| Formula | Symmetry | System | Theory | Remark | EA [eV] |
|---|---|---|---|---|---|
| trigonal SrNiTeO6(11-20) | P312, #149 | 7.5 Å slab | DFT (r2SCAN) | doubtful: the cells may be in different spin or electronic states, so their differences needn't come from the stated change | 5.9 |
| rhombohedral MgHgZn2S4(11-20) | R3m, #160 | 3.9 Å slab | DFT (PBEsol) | - | 3.6 |
| orthorhombic BaNiF4 (barium nickel fluoride) | Cmc21, #36 | (010) surface, 7.2 Å slab | hybrid DFT (HSE06) | - | 2.8 |
| orthorhombic Mg2MnSe3(100) | Imm2, #44 | 8.4 Å slab | DFT (LDA) | not the ground state | 4.4 |
| monoclinic BaSrCrO4(110) | P21/m, #11 | 8.0 Å slab | hybrid DFT (HSE06) | - | 1.2 |
| monoclinic Li2Ba2ZrS5(010) | C2/m, #12 | 8.0 Å slab | HISS+SOC | - | 2.4 |
| monoclinic FrSeO2F(010) | P21/m, #11 | 9.9 Å slab | hybrid DFT (HSE06) | - | 2.3 |
| tetragonal Cs5AgBr4(110) | I4/mmm, #139 | 7.2 Å slab | hybrid DFT (HSE06) | - | 1.2 |
| orthorhombic Ca2SnTe3(010) | Immm, #71 | 9.5 Å slab | DFT (LDA) | - | 3.8 |
| monoclinic NaSO2Br(010) | P21/m, #11 | 5.5 Å slab | hybrid DFT (HSE06) | - | 4.3 |
| orthorhombic Sc2InN3(010) | Pmmn, #59 | 6.8 Å slab | HSEsol | - | 2.3 |
| triclinic CuWO4 | P-1 | (110) surface, 6.9 Å film | DFT (r2SCAN) | not the ground state | 6.1 |
| rhombohedral LaYBi2(11-20) | R-3m, #166 | 9.1 Å slab | hybrid DFT (HSE06) | - | 3.6 |
| Cd2HgTe3 | - | (010)-oriented slab, t_film ≈ 14 Å, surface ∥ parent {110}_cubic | DFT (PBEsol) | - | 4.2 |
| InGa2Al3P6 | C2 | (100) surface, 17.6 Å film | WC | - | 4.4 |
| rhombohedral CsRbAuCl(11-20) | R3m, #160 | 7.2 Å slab | vdW-DF-cx | - | 1.4 |